Computed values

We ran r2SCAN+rVV10 on a gain peak (mostly the O-H stretch of hydrogen-bonded OH bonded to Si; the higher in wavenumber of 2 such) in the infrared difference spectrum (after less before, reacting groups only, field normal to the surface, 20 cm-1 line width) of the step O-Hf(C5H5)(NMe2)2* → O-HfH(C5H5)(NMe2)* + MeN=CH2 (earlier: HfCp(NMe2)3 binds at O-H and loses NMe2 as HNMe2) on hydroxylated (101) face of α-cristobalite SiO<sub>2</sub> with 4.9 OH nm⁻² present as single silanols (1.6 nm² surface cell) (remark: such values missed their lab check in r2SCAN+rVV10; the product may have lower forms) and found that its vibrational frequency in the harmonic approximation is 3542 cm^-1.